Relaxed structures from a DFT study of the gas-phase oxidative addition Pt(CH3)2 + HF → PtH(CH3)2F

They can include metastable forms and fragments. Learned potentials proposed many of the starting structures.

A free molecule (2 C, 1 F, 7 H and 1 Pt atoms, singlet), relaxed in ωB97X-D3(BJ):
11
pbc="F F F"
Pt 0.518 -0.64 0.659
C 0.088 -0.646 -1.29
H -0.604 -1.489 -1.432
H -0.361 0.304 -1.609
H 1.029 -0.832 -1.828
C -0.461 1.104 1.006
H -0.343 1.905 0.262
H -1.523 0.809 1.042
H -0.16 1.502 1.99
F 0.432 -2.601 0.799
H 1.385 0.582 0.402
